Compound, Space group, Method, Density of states within about 0.2 eV of the Fermi level [states/eV per atom]
NaMg4Sc, No. 216, DFT (PBE), 0.868